DFT-r2SCAN run on Pb2ZrTiO6 (R3m), Re on Pb's site, on the 3a site with 9 O neighbours at a mean 2.77 Å (remark: this charge state isn't settled) finished: distance from the Re atom to its nearest neighbour, O (charge -1) = 2.06 Å, displacement of the Re atom from the lattice site (charge -1) = 1.52 Å, distance from the Re atom to its nearest neighbour, O (charge -3) = 2.10 Å, displacement of the Re atom from the lattice site (charge -3) = 1.56 Å
DFT-HSE06 run on YAG (Y3Al5O12) (Ia-3d), Re on Y's site finished: distance from the Re atom to its nearest neighbour, O (charge +3) = 2.02 Å, displacement of the Re atom from the lattice site (charge +3) = 0.00 Å, distance from the Re atom to its nearest neighbour, O (charge +2) = 2.10 Å, displacement of the Re atom from the lattice site (charge +2) = 0.00 Å, distance from the Re atom to its nearest neighbour, O (charge +1) = 2.15 Å, displacement of the Re atom from the lattice site (charge +1) = 0.00 Å